Computed values

At the HSE06 + SOC level, the GaSb/CdS0.6875Te0.3125 heterojunction on InAs(110) (remark: this method failed a lab check: barrier for electrons) shows a CBM of the second layer relative to the first layer of -0.606 eV. At the r²SCAN+rVV10 with HSE06 band edges level, TiAl3(101) (I4/mmm) on a BaSi2O5(100) (Pnma) substrate (remark: this method failed a lab check: a barrier's change between two metals on one substrate) shows an Ec − EF at the interface of 0.938 eV and an EF − Ev at the interface of 5.74 eV.